## cubic InPdSb in F-43m
r²SCAN results
real part ε1 of the complex permittivity for 633 nm light: 11
imaginary permittivity ε″ at 633 nm: 26

## monoclinic In5Au6Ca in C2/m
r²SCAN results
real part ε1 of the complex permittivity for 633 nm light: -19
imaginary permittivity ε″ at 633 nm: 17

## monoclinic MgY5S6 in C2/m
r²SCAN results
real part ε1 of the complex permittivity for 633 nm light: -6.8
imaginary permittivity ε″ at 633 nm: 3.4

## tetragonal AlPdTa in I4mm
r²SCAN results
real part ε1 of the complex permittivity for 633 nm light: 3.6
imaginary permittivity ε″ at 633 nm: 21

## cubic RuMn2Ge in F-43m
r²SCAN results
real part ε1 of the complex permittivity for 633 nm light: 7.6
imaginary permittivity ε″ at 633 nm: 25

## cubic Mg6Sb2N in Fm-3m
r²SCAN results
real part ε1 of the complex permittivity for 633 nm light: 9.5
imaginary permittivity ε″ at 633 nm: 21

## orthorhombic In5AgZr2 in Pbam
r²SCAN results
real part ε1 of the complex permittivity for 633 nm light: 9.3
imaginary permittivity ε″ at 633 nm: 29

## orthorhombic Al6PtRu5 in Immm
r²SCAN results
real part ε1 of the complex permittivity for 633 nm light: 0.71
imaginary permittivity ε″ at 633 nm: 5.9